Calculated properties

crystal; symmetry; system; theory; remark; magnetic moment [μ_B/atom]; experiment
CaRhFeGe2; I-4m2; -; r2SCAN; -; 0.51; -
PdPt2Ni2Ru; I4mm; -; HSE06; -; 0.44; -
GaIrCr; P3m1; -; LDA; doubtful; 0.07; -
FeCo5Al4; P4/mmm; at 15 GPa; PBEsol; -; 0.49; -
C4H12Br4FeAs; F-43m; [001], [110] shear strain component = +3%; HSE06+D3; -; 0.23; -
Ni8PtPdCo2; C2/m; -; r2SCAN; -; 0.90; -
V2MgO5; Cmcm; uniaxially strained by +2.4% along [001]; PBEsol; -; 0.25; -
AgGdOSe; P4/nmm; biaxial ε∥ = +4.5%, (001) plane; r2SCAN; -; 1.75; -
Mn6SiGeC2; I-42m; -; PBEsol; doubtful; 0.17; -
HfCrCN; Fdd2; -; r²SCAN+rVV10; -; 0.68; -
TaMoTiO6; P-31c; uniaxially strained by -3% along [11-20]; PBEsol; -; 0.32; -
CrLiTl2H6; P-3m1; -; MS2; -; 0.30; -
SnCo2Hf; P42/mmc; antiferromagnetic order between adjacent (110) planes; PBEsol; doubtful; 0.00; SnCo2Hf (Heusler, Fm-3m): saturation moment per atom = 0.393 μB
NiWO4 (nickel tungsten oxide); P2/c; at 6 GPa; PBEsol; -; 0.33; -
CoRh5; P-3m1; (0001) biaxial strain, ε∥ = +1%, ε⊥ = 0; r2SCAN; -; 0.46; -
CrTa3ZrN5; R3m; -; PBEsol; doubtful: two programs disagree under PBEsol; 0.19; -
NbFeNi; Pma2; -; r2SCAN; -; 1.00; -
EuOBr (europium(III) oxybromide); P4/nmm; uniaxially strained by +0.8% along [001]; r²SCAN+D3(BJ); -; 2.00; -
Ni2Pt2CoMn; P2/m; -; HSE06; -; 1.53; -
Sr2NiO3Br; P4/nmm; -; HSE06; -; 0.14; -
Ti4NbCo5; P4/mmm; -1.6% biaxial strain in the (100) plane; rMS-RPBEl; doubtful; 0.43; -
CoIr9Ru2; P4/mmm; at 4.5 GPa; BLYP; -; 0.05; -
GaFe2C; P-6m2; biaxial ε∥ = -3%, (10-10) plane; PBEsol; -; 0.00; -
Cu2Pt2Co; P-3m1; +2.4% strain along [0001], no Poisson relaxation; PBEsol; -; 0.43; -
HfMnCu2S4; I-42m; -; r2SCAN; -; 0.00; -
Fe4EuCaSi4; Cmmm; biaxial ε∥ = -3%, (010) plane; AM05+U; -; 1.03; -
Ni2IrV2Si4; P3m1; uniaxially strained by +1% along [0001]; vdW-DF-C09; -; 0.16; -
Ru5Co; Amm2; -; PBEsol; -; 0.07; -
KGdTe2; R-3m; +1.5% uniaxial strain along [1-100], other dimensions held; HSE06; -; 1.75; -
ZnEu; Pnma; -; r2SCAN; doubtful: it relaxed to a cell whose proportions differ from the given one's by over 8%; 3.80; -
Cr5Si; Cmmm; at 5 GPa; r2SCAN; doubtful; 0.34; -
MnCa2I6; R-3; -; SCAN; -; 0.56; -